Simulation summary

[r²SCAN] a-GaZnO (Ga:Zn = 2:1), Ga atom (bonded to 4 O; 3.84 Å from the defect) (the lower in shift of 2 such) at an O vacancy with one H 2.5 Å away (charge -1; as H on metal; the missing O was bonded to 2 Ga and 2 Zn; the metals nearest to the vacant site are Zn at 1.6 Å, Ga at 2.1 Å, Ga at 2.2 Å, Zn at 2.4 Å and Ga at 3.6 Å) (remark: not checked against measurements; a learned potential made the glass; metals trap two of the electrons; without the cell's charged background, about 0.2 eV higher per unit of positive charge; with the core hole its sign may differ): initial-state ΔBE(Ga 1s) vs. the Ga mean in the defect-free film = -0.22 eV, initial-state gallium 1s core-electron binding energy minus that of the same atom without the defect = -0.05 eV